Calculated properties

formula & space group & system & method & remark & electronic density of states near the Fermi level (within about 0.2 eV) [states/eV per atom] \\
\hline
PdSnBi$_2$ & Cmmm & in the unit cell of PdSnSb$_2$ & LDA & - & 0.520 \\
W$_3$Nb & Ama2 & - & PBEsol & doubtful & 0.672 \\
SrIrRhSe$_6$ & P312 & - & MVS & - & 0.394 \\
Ba$_4$Pt & P2/m & - & HISS & - & 0.623 \\